Calculated properties

Q: What does r²SCAN+rVV10 give for Si-for-S substitution in a freestanding 2H-phase WS$_{2}$ monolayer (remark: not checked against measurements)?
A: The formation energy when neutral (from diamond-structure Si and α-S) is 4.15 eV.